formula; symmetry; method; K0 [GPa]
La2Sc2In2O; I4/mmm; r²SCAN; 62